Computed values

[r2SCAN+rVV10] clean TiN (100) facet, reaction [C4H7O]* + HfCl4 → Cl* + [C4H7O]HfCl3* at a full inhibitor layer of butanal (bound by butanal → C4H7O* + ½ H2; 5.6 per nm²), less one molecule per cell,, 1.78 nm² surface unit cell (remark: not checked against measurements; in the adsorbed product the ligand only bridges to the surface): reaction energy before product desorption, relative to the separated reactants = -2.02 eV
[r2SCAN+rVV10//rev-vdW-DF2] C–H bond scission in adsorbed ethylcyclopentadienyl to give cyclo[C(CHCH3)CHCHCHCH]* + H* on Rh(111) (remark: not checked against measurements; the slab's lower magnetic state isn't used): ΔEr (each adsorbed species calculated separately) = -0.56 eV
[RPBE//rev-vdW-DF2] CH2OH(ads) → CH2(ads) + OH(ads) on Mo(111) (remark: not checked against measurements): ΔEr (each adsorbed species calculated separately) = -1.28 eV
[optB88-vdW//r2SCAN+rVV10] a-SiO2 slab with 4.1 surface OH per nm², reaction O-H* + SiMe2(nBu)(NMe2) → O-SiMe2(nBu)* + HNMe2 (SiMe2(nBu)(NMe2) = butyl(dimethylamino)dimethylsilane), 1.45 nm² surface unit cell (remark: not checked against measurements; one patch of a glass that a learned potential made; the gaseous product is hardly bound there; the slab has a lower form): reaction energy before product desorption, relative to the separated reactants = -1.43 eV
[optB88-vdW//r2SCAN+rVV10] a-Si3N4 surface bearing 4.3 NH2 groups and 4.3 NH groups per nm², reaction N-H* + HfCpCl3 → N-Hf(C5H5)Cl2* + HCl (HfCpCl3 = trichloro(cyclopentadienyl)hafnium), 1.16 nm² surface unit cell (remark: not checked against measurements; its edge-sharing tetrahedra may be unusually reactive; one patch of a glass that a learned potential made; the slab has a lower form): reaction energy to the fully separated products, referenced to the separated reactants = -0.29 eV
[HSE06-D3(BJ)//r2SCAN+rVV10] otherwise clean Si(001)-2×1, reaction H* + Cl* → HCl(g) (recombinative desorption) at neighbouring atoms of two dimers in one row (Si-H and Ge-Cl), 2.36 nm² cell (remark: not checked against measurements; a state with two lone dangling bonds may have a lower, spin-polarized form): reaction energy including product desorption = 2.04 eV
[rev-vdW-DF2//r2SCAN+rVV10] clean Ru(0001), reaction HfCl4 → HfCl3* + Cl* at a full inhibitor layer of CF3COOH (bound by CF3COOH → C2O2F3* + ½ H2; 6.3 per nm²), less one molecule per cell,, 1.57 nm² surface unit cell (remark: not checked against measurements; includes a rearrangement of the surface; the inhibitors move aside, over an unknown barrier): reaction energy before product desorption, relative to the separated reactants = -1.01 eV
[optB88-vdW//rev-vdW-DF2] SiCl2CH2CHCH2* -> SiClCH2CHCH2* + Cl* on IrSi(011) with Si termination, in the b < a < c setting (remark: not checked against measurements): ΔEr (each adsorbed species calculated separately) = -0.39 eV
[optB88-vdW//rev-vdW-DF2] the reaction SiFI3* → SiFI2* + I* on Si-terminated NbSi2(10-12) (remark: not checked against measurements): ΔEr (each adsorbed species calculated separately) = -1.52 eV
[rev-vdW-DF2//r2SCAN+rVV10] otherwise H-covered Si(001)-2×1, reaction AsH2* + H* → AsH* + H2(g) (elimination from an adsorbed fragment; the group's H leaves with the other site's H, and its As atom bonds to that site) at the two atoms of one dimer (Si-AsH2 and Si-H), 2.36 nm² cell (remark: not checked against measurements): reaction energy including product desorption = 0.85 eV, E_rxn, adsorbed final state, no desorption = 0.79 eV, desorption energy E_des (gaseous product) = 0.06 eV
[optB88-vdW//r2SCAN+rVV10] a-HfO2 slab with 6.7 surface OH per nm², reaction [C4H10O3P]H* + Hf(NEtMe)4 → [C4H10O3P]Hf(NEtMe)3* + HNEtMe (Hf(NEtMe)4 = tetrakis(ethylmethylamido)hafnium) at a full inhibitor layer of butylphosphonic acid (bound by BuPO3H2 + OH* → PC4H10O3* + H2O; 3.3 per nm²), 1.19 nm² surface unit cell (remark: not checked against measurements; one patch of a glass that a learned potential made): reaction energy before product desorption, relative to the separated reactants = -1.59 eV, reaction energy to the fully separated products, referenced to the separated reactants = -0.88 eV
[optB88-vdW//rev-vdW-DF2] Ir(acac)2 + H → Ir(acac) + H(acac) (all species adsorbed on Ir(111)), Hacac: acetylacetone (enol), acac: acetylacetonate (remark: this method puts whole depositions too far uphill): ΔEr (each adsorbed species calculated separately) = 0.15 eV